HSE06 hybrid DFT predicts that the (100) VWO4 surface (space group Pmn21) (film thickness 7.0 Å) (remark: doubtful) has an EA of 3.99 eV. HSE06 hybrid DFT gives the (11-20) AlIn4N3P2 surface (space group R3m) (film thickness 7.3 Å) an EA of 4.19 eV. rev-vdW-DF2 predicts that the (100) Al2GaIn3N6 surface (space group C2) (film thickness 5.0 Å) has an EA of 4.53 eV. AM05 predicts that the (100) PdBa2PH surface (space group P21/m) (film thickness 13.0 Å) has an EA of 0.34 eV. HSE06 hybrid DFT gives the (010) surface of Bi3InTe6 (space group Cmc21) (7.6 Å film) an EA of 4.17 eV. rVV10 gives a sheet of β-As2Te3 (space group R-3m) (3 layers) an EA of 4.63 eV. r2SCAN+D3(BJ) gives the (10-10) PdBaO3 surface (space group P63mc) (film thickness 19.6 Å) an EA of 2.23 eV. HSE06 hybrid DFT gives the (010) double perovskite IrCeSr2O6 surface (film thickness 5.8 Å) an EA of 3.11 eV.